Simulation summary

Calculations on the (0 0 1) surface of intermetallic FePd7 (space group #139) with r2SCAN yield a surface energy of 1.7 J m⁻².
With r2SCAN, we obtain for the (01-15) surface of titanium vanadium carbide (Ti2VC2) (space group #166) a surface energy of 1.9 J m⁻².
With r2SCAN, we obtain for the (31-40) surface of barium zinc germanide (Ba2Zn6Ge3) (space group #189) (remark: perhaps lowered by a distortion) a surface energy of 0.7 J m⁻².
Calculations on the (2 1 1) surface of CuAg2SbTe4 (space group #121) with r2SCAN+rVV10 yield a surface energy of 0.3 J m⁻².